Simulation summary

- Ti substituting for Si at the Σ3 (112)[1-10] symmetric tilt boundary in fluorite CoSi2, substituting for Si 2.2 Å from the boundary plane, one solute atom per 1.04 nm²: DFT (r2SCAN) (remark: not checked against measurements) segregation energy from a substitutional site in bulk CoSi2 (negative if bound) -0.25 eV